* SrZn(SeO4)2 [R-3], electron carriers: r²SCAN + SOC thermopower at 600 K for a doping level of 1e+18 cm⁻³ -488 μV K⁻¹, thermopower at 600 K for a doping level of 1e+19 cm⁻³ -293 μV K⁻¹, thermopower at 600 K for a doping level of 1e+20 cm⁻³ -121 μV K⁻¹